Compound & Symmetry & System & Theory & Remark & Result \\
\hline
wurtzite AlN & P63mc & Ta on Al's site, neutral, 2 unpaired electrons & DFT-HSE06 & - & distance from Ta to N (the 3 nearest N) 2.03 Å; stretching force constant between Ta and N (the 3 nearest N) 15.6 eV/Å²; distance from Ta to N (the 4th nearest N) 2.22 Å; stretching force constant between Ta and N (the 4th nearest N) 7.1 eV/Å² \\
wurtzite GaN & P6$_{3}$mc, No. 186 & Ga-site Ta, net charge +2 e & DFT-PBEsol & from a small supercell, whose images affect the defect strongly & distance from Ta to N (the 4 nearest N) 1.95 Å; stretching force constant between Ta and N (the 4 nearest N) 19.0 eV/Å² \\